Simulation summary

[PBEsol] neodymium nickel aluminum silicide (Nd2Ni4AlSi3) [No. 115]: crystal density = 6.894 g/cm3, mean nearest-neighbour (NN) spacing = 2.478 angstrom, unit-cell parameter a = 3.968 angstrom, length of lattice vector c = 9.705 angstrom, average nearest-neighbor distance at the 16-coordinate Nd site = 3.086 angstrom
[r2SCAN] TiNiCu2 intermetallic [No. 11], -0.5% isotropic strain within the (001) plane: longest center-to-vertex distance in the Ni coordination polyhedron = 2.803 angstrom, strain perpendicular to the (001) plane = 0.428 %
[r2SCAN] Mg2Sc2Ti intermetallic [No. 139], [001], [110] shear strain component = +1.5%: mean nearest-neighbour (NN) spacing = 3.034 angstrom, minimum first-shell coordination distance d_min of Ti = 3.007 angstrom, longest center-to-vertex distance in the Ti coordination polyhedron = 3.199 angstrom
[HSE06] Pb2SeTe, 2D sheet: theoretical E_g = 1.34 eV
[r2SCAN] lithium tin chloride (LiSnCl3) [No. 6]: heat of formation = -1.48 eV/atom
[HSE06] lithium cadmium silicide (Li2CdSi) [No. 216]: theoretical E_g = 0.34 eV
[PBEsol] Co5Pd2 intermetallic [No. 71], FM: net magnetization = 1.31 μ_B/atom
[PET-OMat-S (machine-learned potential)] HfMn2Zn3 intermetallic [No. 123], same cell size and shape as HfTi2Zn3: single-crystal elastic constant C44 = 66.44 GPa, Poisson's ratio ν_H in the Hill approximation = 0.310
[r2SCAN] CoIrGe2 [P21], +0.8% uniaxial strain along [001]: theoretical E_g = 0.00 eV
[rev-vdW-DF2] magnesium hafnium zirconium nitride (Mg2HfZrN4) [No. 10], -2% isotropic strain within the (001) plane (remark: doubtful): m_e* = 0.35 m_0
[MS-B86bl] europium gold gallium germanide (Eu2Au4GaGe3) [No. 115]: theoretical E_g = 0.00 eV
[HSE12] Sr2ZnPBi [No. 36]: theoretical E_g (direct) = 0.492 eV